First-principles data

KBS2O8 (P1); HSE06; net spin moment: 0.00 Bohr magnetons per atom
CsTlWO4 (P-3m1); HSE06; net spin moment: 0.00 Bohr magnetons per atom
Sr5Mn2Sn2Te3 (I4/mmm); r²SCAN; net spin moment: 0.00 Bohr magnetons per atom
NaVMoO6 (Cm); r²SCAN+U; net spin moment: 0.00 Bohr magnetons per atom